Q: What does OFR2 give for Ga$_{7}$P$_{5}$Sb$_{2}$ in R3m (+1.5% biaxial strain in the (10-10) plane)?
A: The energy relative to the unstrained structure is 4.576 meV atom⁻¹ and the half-trace of the in-plane stress tensor (compression negative) is 2.386 GPa.

Task: estimate the r²SCAN+D3(BJ)-ATM result for Ge$_{2}$H$_{6}$O$_{2}$S in Cmcm.
Answer: V/N 14 Å3/atom